We ran DFT-PBEsol on PtSn3P2 in P1 (biaxial ε∥ = -2.4%, (001) plane) and found that its average DOS within approximately ±0.4 eV of the Fermi level is 0.167 states/eV per atom, its energy relative to the unstrained structure is 11.93 meV atom⁻¹ and its average in-plane stress (σxx + σyy)/2 (tensile > 0) is -3.613 GPa.
We ran vdW-DF-cx on InB2N3 in Cm and found that its average DOS within approximately ±0.4 eV of the Fermi level is 0.159 states/eV per atom.
When Ta2MoReS8 in Cm is calculated with DFT-r2SCAN (remark: doubtful), the average DOS within approximately ±0.4 eV of the Fermi level is 0.236 states/eV per atom.
When Pd9In2Sn in P-3m1 (lattice fixed to that of Ag9In2Sn) is calculated with RPBE (remark: doubtful), the average DOS within approximately ±0.4 eV of the Fermi level is 0.640 states/eV per atom.
We ran GFN1-xTB (tight binding) on WMo2ReS8 in Pmm2 (remark: doubtful: it relaxed to a cell whose proportions differ from the given one's by over 8%) and found that its average DOS within approximately ±0.4 eV of the Fermi level is 0.213 states/eV per atom.
When PtNi3 in C2/m (spin polarization neglected) is calculated with DFT-PBE (remark: doubtful), the average DOS within approximately ±0.4 eV of the Fermi level is 2.016 states/eV per atom.
When Ru2Co2NiSi10 in Cm (biaxial ε∥ = +1%, (001) plane) is calculated with DFT-PBEsol, the average DOS within approximately ±0.4 eV of the Fermi level is 0.373 states/eV per atom, the energy relative to the unstrained structure is 1.688 meV atom⁻¹ and the average in-plane stress (σxx + σyy)/2 (tensile > 0) is 1.637 GPa.
When WMoAl10 in P312 (+1.5% [1-100] uniaxial strain) is calculated with DFT-r2SCAN, the average DOS within approximately ±0.4 eV of the Fermi level is 0.170 states/eV per atom, the energy relative to the unstrained structure is 2.482 meV atom⁻¹ and the uniaxial stress (tension positive) is 3.468 GPa.
When tellurium (Te) in P4/mmm is calculated with revPBE+SOC, the average DOS within approximately ±0.4 eV of the Fermi level is 0.589 states/eV per atom.
We ran PW91 on ZrVSe4 in Pc (biaxial ε∥ = -0.8%, (001) plane) and found that its average DOS within approximately ±0.4 eV of the Fermi level is 0.355 states/eV per atom, its spin polarisation near the Fermi level is 70.80 % and its maximum local spin moment is 1.247 μB.
We ran DFT-PBEsol on Y3ReB7 in Cmcm (biaxial ε∥ = -1.6%, (001) plane) (remark: doubtful) and found that its average DOS within approximately ±0.4 eV of the Fermi level is 0.283 states/eV per atom.
We ran DFT (LDA) on NiCdO4 in Imma and found that its average DOS within approximately ±0.4 eV of the Fermi level is 0.263 states/eV per atom.
When Ba3TaTi2O9 in P4/mmm (biaxially strained by +2% in the (001) plane, cell otherwise fixed) is calculated with DFT-r2SCAN, the average DOS within approximately ±0.4 eV of the Fermi level is 0.203 states/eV per atom, the energy relative to the unstrained structure is 13.01 meV atom⁻¹ and the average in-plane stress (σxx + σyy)/2 (tensile > 0) is 7.899 GPa.
We ran DFT-PBEsol on tungsten disulfide (WS2) in P21/c and found that its average DOS within approximately ±0.4 eV of the Fermi level is 0.257 states/eV per atom and its energy relative to the P42/mnm phase is -121.2 meV atom⁻¹.
We ran DFT-r2SCAN on CoCu4 in P-1 and found that its average DOS within approximately ±0.4 eV of the Fermi level is 0.416 states/eV per atom and its maximum local spin moment is 1.845 μB.
When Ba3ZrPb2O9 in P4/mmm is calculated with r²SCAN+rVV10 (remark: doubtful), the average DOS within approximately ±0.4 eV of the Fermi level is 0.049 states/eV per atom.
When TiTaNbCo9 in P4mm (+1% biaxial strain in the (001) plane) is calculated with DFT-PBE, the average DOS within approximately ±0.4 eV of the Fermi level is 1.214 states/eV per atom, the energy relative to the unstrained structure is 2.484 meV atom⁻¹ and the average in-plane stress (σxx + σyy)/2 (tensile > 0) is 3.447 GPa.
When Si7C6Ge in R3m (at 6 gigapascals) is calculated with DFT (LDA), the average DOS within approximately ±0.4 eV of the Fermi level is 0.122 states/eV per atom.
When W3SnSe5Te3 in Pm is calculated with DFT (LDA), the average DOS within approximately ±0.4 eV of the Fermi level is 0.280 states/eV per atom.
When PdAu in R-3m is calculated with DFT-r2SCAN (remark: doubtful), the average DOS within approximately ±0.4 eV of the Fermi level is 0.598 states/eV per atom.
We ran DFT-PBEsol on TaZr2NbO8 in P-4m2 (at 5 gigapascals) (remark: doubtful) and found that its average DOS within approximately ±0.4 eV of the Fermi level is 0.523 states/eV per atom.
We ran GFN1-xTB (tight binding) on GeSi9C4 in Cm (biaxially strained by +1.5% in the (100) plane, cell otherwise fixed) and found that its average DOS within approximately ±0.4 eV of the Fermi level is 0.082 states/eV per atom, its energy relative to the unstrained structure is 6.506 meV atom⁻¹ and its average in-plane stress (σxx + σyy)/2 (tensile > 0) is 4.420 GPa.
We ran DFT-PBE on Ga3Al3N5As in Cm (biaxial ε∥ = +2%, (001) plane) and found that its average DOS within approximately ±0.4 eV of the Fermi level is 0.043 states/eV per atom, its energy relative to the unstrained structure is 8.473 meV atom⁻¹ and its average in-plane stress (σxx + σyy)/2 (tensile > 0) is 5.229 GPa.
We ran DFT (LDA) on ZrCrMnOs in I-4m2 (remark: doubtful) and found that its average DOS within approximately ±0.4 eV of the Fermi level is 1.249 states/eV per atom, its spin polarisation near the Fermi level is 49.03 % and its maximum local spin moment is 1.202 μB.